{"formula": "rhombohedral Al4CuIr2(10-11) slab", "sg": "No. 166", "case": "10.8 Å slab", "xc": "PBEsol", "mean density of states in a window of roughly ±0.2 eV centred on EF [states/eV per atom]": 0.394}
{"formula": "hexagonal PbPdLa", "sg": "No. 189", "xc": "HSE06", "mean density of states in a window of roughly ±0.2 eV centred on EF [states/eV per atom]": 0.273}
{"formula": "tetragonal Cu4PdY5(110) slab", "sg": "No. 123", "case": "7.3 Å slab", "xc": "r²SCAN", "mean density of states in a window of roughly ±0.2 eV centred on EF [states/eV per atom]": 0.805}
{"formula": "hexagonal Cu2Si(10-10) slab", "sg": "No. 189", "case": "4.0 Å slab", "xc": "PBEsol", "remark": "doubtful", "mean density of states in a window of roughly ±0.2 eV centred on EF [states/eV per atom]": 0.494}